{"formula": "Al7RhNi6Ag2", "sg": "I-42m", "xc": "GGA-PBEsol", "ρ [g/cm^3]": 6.900, "mean nearest-neighbour distance [angstrom]": 2.471, "lattice parameter a [angstrom]": 5.102, "cell parameter along the c axis [angstrom]": 15.89, "average nearest-neighbor distance around Al (CN = 12) [angstrom]": 2.659, "average nearest-neighbor distance around Rh (CN = 12) [angstrom]": 2.646}
{"formula": "Rh3Cu", "sg": "R-3m", "case": "(11-20) surface, 6.7 Å film", "xc": "r2SCAN+SOC", "density of states within about 0.2 eV of the Fermi energy [states/eV per atom]": 1.454}
{"formula": "MoAlSb", "sg": "I4mm", "xc": "DFT-LDA", "remark": "doubtful: it includes the strain energy of another functional's geometry", "heat of formation [eV per atom]": -0.17}
{"formula": "MgZrZn2", "case": "slab model of the (110) surface, thickness ~9 Å, Ag replacing the outermost Mg atoms", "xc": "HISS", "calculated energy gap [eV]": 0.00}
{"formula": "GeSb4Se7", "sg": "P-3m1", "case": "bromine replacing selenium (site 3 of 4), 1 in every 28 substituted", "xc": "r²SCAN", "remark": "doubtful: it includes the strain energy of another functional's geometry", "substitutional energy [eV]": 0.19}
{"formula": "In3Ga2AsSb4", "sg": "Imm2", "case": "(100) surface plane, film thickness 8.9 Å", "xc": "BEEF-vdW", "IP [eV]": 4.75}
{"formula": "Sc5CoNi4", "sg": "P4/mmm", "case": "(110) surface plane, film thickness 6.6 Å", "xc": "HSE", "net magnetization [Bohr magnetons per atom]": 0.04}
{"formula": "Pd6Ge2S", "sg": "P-62m", "case": "(10-10) surface plane, film thickness 17.9 Å", "xc": "HSE12s", "work function Φ [eV]": 4.62}
{"formula": "K2Au4AsPSe8", "sg": "P222", "xc": "r²SCAN", "ρ [g/cm^3]": 5.744, "mean nearest-neighbour distance [angstrom]": 2.487, "lattice parameter a [angstrom]": 6.489, "b-axis length [angstrom]": 8.295, "cell parameter along the c axis [angstrom]": 8.613, "average nearest-neighbor distance around P (CN = 4) [angstrom]": 2.242}
{"formula": "InAl5Sb5As", "sg": "Pm", "xc": "HSE06@PBE", "calculated energy gap [eV]": 1.33}
{"formula": "ordered WSe0.5Te1.5", "sg": "Cm", "case": "2D sheet, thickness of 4 layers", "xc": "rVV10", "remark": "doubtful", "IP [eV]": 4.11}
{"formula": "Zr6N5", "sg": "C2/m", "case": "(110) surface plane, film thickness 13.9 Å", "xc": "HSE", "work function Φ [eV]": 3.30}
{"formula": "GdFeC2", "sg": "Amm2", "xc": "HSE", "remark": "doubtful: it includes the strain energy of another functional's geometry", "heat of formation [eV per atom]": -0.07}
{"formula": "Ti2C (dititanium carbide)", "sg": "I41/amd", "xc": "r2SCAN+SOC", "density of states within about 0.4 eV of the Fermi energy [states/eV per atom]": 0.491}
{"formula": "W2Mo8Cr", "sg": "C2/m", "xc": "GGA-PBEsol", "remark": "without LO-TO splitting", "highest optical phonon frequency at Γ [cm⁻¹]": 265}
{"formula": "Y2Pd4CuGa3", "sg": "P-4m2", "case": "neutral gallium on the copper site, 40-atom cell, μ_i = μ_i(pure element)", "xc": "SevenNet-0 (machine-learned potential)", "ΔE_f [eV]": -0.74}
{"formula": "InSnBr3", "sg": "R3c", "xc": "HSE", "calculated smallest valence-to-conduction band gap at the same k-point [eV]": 2.104}
{"formula": "Al2Fe25", "sg": "R-3m", "case": "dopants on mutually distant sites", "xc": "HSE12s", "density of states within about 0.4 eV of the Fermi energy [states/eV per atom]": 0.440, "spin polarization ratio near the Fermi energy [%]": -65.84, "cell spin magnetic moment [μB]": 76.69, "maximum spin magnetic moment on a single atom [μB]": 3.285}
{"formula": "La3Pd6Zn2Al", "sg": "P-3m1", "case": "(10-10) surface plane, film thickness 14.7 Å", "xc": "r²SCAN", "density of states within about 0.2 eV of the Fermi energy [states/eV per atom]": 0.531}
{"formula": "Cd6S2Se3Te", "sg": "P31m", "xc": "MACE-MPA-0 (machine-learned potential)", "mean atomic volume [A^3/atom]": 29.8}
{"formula": "NiCu5", "sg": "C2/m", "xc": "GGA-PBEsol", "calculated energy gap [eV]": 0.00}
{"formula": "GeSb2Te4 (GST124)", "sg": "R3m", "case": "thallium replacing germanium, 1 in every 4 substituted", "xc": "DFT-LDA", "remark": "doubtful: it includes the strain energy of another functional's geometry", "substitutional energy [eV]": 0.08}
{"formula": "KGeF2Cl", "sg": "P21/m", "xc": "r²SCAN", "heat of formation [eV per atom]": -2.25}
{"formula": "Sc2C3N6", "sg": "C2/m", "xc": "r²SCAN", "mean atomic volume [A^3/atom]": 11.0}
{"formula": "Sc7TaAg4Zn4", "sg": "I4/mmm", "case": "middle pair", "xc": "r²SCAN", "minimum distance between the two tantalum atoms [angstrom]": 3.294}
{"formula": "Ti2CoNi3Al10", "sg": "Amm2", "xc": "rVV10", "remark": "doubtful: it includes the strain energy of another functional's geometry", "heat of formation [eV per atom]": -0.53}
{"formula": "Ta3Te4", "sg": "P63/m", "xc": "HISS", "calculated energy gap [eV]": 0.00}
{"formula": "MnTiF6", "sg": "Fm-3m", "case": "O substituting for F, 1 in 24", "xc": "r2SCAN+rVV10", "remark": "doubtful", "calculated max. energy gap near E_F [eV]": 0.457}
{"formula": "RbKLiAs", "sg": "P21/m", "xc": "GGA-PBEsol", "bulk modulus B_0 [GPa]": 17}
{"formula": "RhNi3", "case": "(100) film, about 8 Å thick ({0001} on the underlying hexagonal axes), with Fe for the outermost Ni", "xc": "r²SCAN", "density of states within about 0.2 eV of the Fermi energy [states/eV per atom]": 0.829, "spin polarization ratio near the Fermi energy [%]": -61.09, "maximum spin magnetic moment on a single atom [μB]": 3.086}
{"formula": "Sc2ZrNiAu2Al3", "sg": "Amm2", "case": "(010) surface plane, film thickness 12.5 Å", "xc": "r2SCAN+rVV10", "specific surface energy [J/m²]": 1.95}
{"formula": "LaZnSi", "sg": "P-6m2", "case": "(11-20) surface plane, film thickness 16.7 Å", "xc": "AM05", "work function Φ [eV]": 2.94}